[r2SCAN+U+rVV10] Mn(SO4)2 (manganese(IV) sulfate) in No. 12 (remark: without LO-TO splitting): highest optical phonon frequency at Γ = 1345 1/cm
[r2SCAN+U] Ti4V2O9 in Cc (remark: without LO-TO splitting): highest optical phonon frequency at Γ = 661 1/cm
[r2SCAN] CaAu2F8 in P4/mcc (remark: without LO-TO splitting): highest optical phonon frequency at Γ = 644 1/cm
[r2SCAN] Ba3Sc2O5Se in No. 123 (remark: without LO-TO splitting): highest optical phonon frequency at Γ = 717 1/cm